Computed values

- VWRhIr intermetallic (I-4m2, No. 119): r2SCAN meta-GGA energy of formation -0.36 eV/atom
- YWN2 (Pnma): HSE06 hybrid DFT calculated band gap 0.00 eV
- Nb2Ni3Zn intermetallic (Fmmm, No. 69): r2SCAN meta-GGA interband ε2 (3 eV) 20, interband ε2 (5 eV) 9.2
- Na3La5Cl18 (P-6): r2SCAN+rVV10 shifted to the HSE06 gap onset of direct absorption at 1 per μm 5.83 eV, calculated onset above band gap 0.09 eV, onset of direct absorption at 10 per μm 5.98 eV, direct absorption at 589 nm 0.00 per μm, efficiency of an ideal solar cell 0.5 μm thick by direct absorption 0.0 %
- copper chromium vanadium sulfide (CuCrVS4) (Imma, No. 74): r2SCAN meta-GGA energy of formation -0.95 eV/atom
- Ag4Au2Sn3 intermetallic (C2/m, No. 12): r2SCAN meta-GGA reflectance (450 nm) 65 %, reflectance (550 nm) 66 %, reflectance (633 nm) 67 %, reflectance (650 nm) 67 %
- potassium ytterbium bismuth arsenide (K2Yb2BiAs) (P4mm, No. 99): HSE06 hybrid DFT calculated least direct gap 1.36 eV, calculated band gap with spin-orbit coupling 0.87 eV, calculated least direct gap with spin-orbit coupling 0.90 eV
- FrEuCl3 (I4/mcm): r2SCAN+rVV10 volume 34.6 Å³/atom
- Lu5Ge3O (P63/mcm, No. 193): r2SCAN meta-GGA electrons per atom (filled shells, Ge 4p) 3.1, band centre from the Fermi level (filled shells, Ge 4p) -2.58 eV, electrons per atom (filled shells, O 2p) 4.9, band centre from the Fermi level (filled shells, O 2p) -5.96 eV
- cesium lead chloride (Cs4PbCl6) (R-3c, No. 167): r2SCAN+rVV10 mean Bader charge (Cs) 0.86 e, mean Bader charge (Pb) 1.27 e, mean Bader charge (Cl) -0.79 e
- Ti4V4Mo3 (C2/m): r2SCAN meta-GGA resistivity times mean free path along worst axis 31.8 ×10⁻¹⁶ Ω m²
- AgCrS2 (P63/mmc): r2SCAN meta-GGA mean Bader basin volume (Ag) 24.4 Å³, mean Bader basin volume (Cr) 9.5 Å³, mean Bader basin volume (S) 22.2 Å³
- Li3PO4 (Pnma): r2SCAN meta-GGA elastic constant (C44) 58.0 GPa, elastic constant (C55) 44.5 GPa, elastic constant (C66) 42.8 GPa
- lanthanum indium fluoride (LaInF6) (Fm-3m, No. 225): r2SCAN shifted to the HSE06 gap refractive index at long wavelengths 1.38, electronic permittivity 1.91, refractive index at 589 nm 1.39, Abbe number 79, onset of direct absorption at 1 per μm 8.87 eV, calculated onset above band gap 0.72 eV
- CaAs3 (P-1): r2SCAN meta-GGA (remark: metallic, and in good metals electrons carry most of the heat) bulk over shear modulus 1.63, longitudinal sound speed 4.21 km/s, transverse sound speed 2.45 km/s, mean sound speed 2.71 km/s, Debye temperature 282 K, minimum lattice thermal conductivity 0.62 W/(m K)
- cesium potassium thallium bromide (CsK3Tl2Br6) (C2/m, No. 12): r2SCAN+rVV10 mean Bader charge (Cs) 0.82 e, mean Bader charge (K) 0.84 e, mean Bader charge (Tl) 0.68 e, mean Bader charge (Br) -0.78 e